* cubic Al (Fm-3m), cleavage through a sheet of Re on Al sites in the (111) plane, Γ_Re = 3.63 nm⁻² (1 per 4 primitive 2D cells), cell charge q = 0, cleaved between atomic planes spaced by 2.30 Å: r²SCAN+rVV10 on r²SCAN geometries (remark: not checked against measurements) change in the rigid work of separation per Re atom (from the pure crystal's) 0.95 eV, peak traction (in rigid separation, estimated at r2SCAN's peak opening) 18.2 GPa, relative change in the peak traction (from the pure crystal's, estimated at r2SCAN's peak opening) 30.1 %